Simulation summary

formula; case; method; Voronoi spin population of the atom [electrons]
Si; H_i–V_Si center, charge 0, spin 1/2, about Cs symmetry, nucleus: Si with 4 Si at 2.34 to 2.38 Å, 5.95 Å from the atom with the most spin, mean of 2 alike; r2SCAN on HSE06 geometries; 0.022